First-principles data

When Ag5Te2Cl [C2/m] is calculated with HSE06, the average electron effective mass is 0.40 m0. We ran HSE06+D3(BJ) on C10H10Cl4N2Pt [C2/m] (at 1.5 GPa) and found that its average electron effective mass is 2.18 m0. We ran TPSS on MgPb4S4Se [R3m] and found that its average electron effective mass is 0.25 m0. When Al5Ga2P6As [R3m] (at 2 GPa) is calculated with PBEsol, the average electron effective mass is 0.33 m0. When YSc2InN4 [Pmmm] is calculated with optB88-vdW, the average electron effective mass is 0.31 m0. We ran r2SCAN on MgGa2SnN4 [Pmm2] and found that its average electron effective mass is 0.15 m0. When γ-nitrogen is calculated with rSCAN, the average electron effective mass is 1.21 m0. We ran LDA on ordered SnSe0.75Te0.25 [Pm] and found that its average electron effective mass is 0.20 m0. We ran GLLB-SC on MgS [P63mc] and found that its average electron effective mass is 0.31 m0. We ran r2SCAN on MgInAsSe [R3m] and found that its average electron effective mass is 0.08 m0. We ran HSE06 on SrCaGeO4 [Cmcm] and found that its average electron effective mass is 0.40 m0. When MgCdHg2Se4 [P-1] (+1.2% biaxial strain in the (010) plane) is calculated with r2SCAN, the average electron effective mass is 0.32 m0.